SiSbTe3 (R-3), freestanding sheet, 4 layers by optPBE-vdW → cleavage energy 0.31 J/m^2
SrGe2As2 (R-3m), freestanding sheet, 1 layer by rev-vdW-DF2 → cleavage energy 0.76 J/m^2
ScInS3 (Cmc21), freestanding sheet, 1 layer by rVV10 → cleavage energy 0.36 J/m^2
ordered Sb2S0.5Te2.5 (C2/m), freestanding sheet, 2 layers by r2SCAN+D3(BJ) → cleavage energy 0.33 J/m^2